DFT results

## CsHg₂TlTe₄ [I222]
r²SCAN results
calculated minimum direct band gap: 1.335 eV

## Ti₂Br₅Cl [Amm2]
r²SCAN+D3(BJ) results
density: 4.000 g/cm³
⟨d_NN⟩: 2.495 Å
a: 5.914 Å
lattice parameter b: 11.47 Å
c: 6.497 Å
⟨d⟩ from the Ti site to its 8 NNs: 2.639 Å